1. methylated amorphous SiO2 with 2.8 Si-CH3/nm² and 1.4 OH/nm² (model of SiOCH), reaction [C4H9O3P]H* + RuO4 → [C4H9O3P]ORuO2(OH)* at a full inhibitor layer of butylphosphonic acid (bound by BuPO3H2 + OH* → PC4H10O3* + H2O; 0.7 per nm²), 1.45 nm² cell, gas at 10 Pa: transition-state theory on rev-vdW-DF2//r2SCAN+rVV10 (remark: not checked against measurements; one patch of a glass that a learned potential made; the slab may have a lower form; with estimated vibrations) activation energy for reaction out of the adsorbed state from the Arrhenius equation at 250 °C 0.83 eV, log10 of the surface reaction rate constant relative to the adsorbed state, k in s⁻¹, T = 250 °C 4.4, log10 of the reverse rate constant in s⁻¹ at 250 °C -2.0, log10 of the reactive uptake coefficient at 250 °C -9.0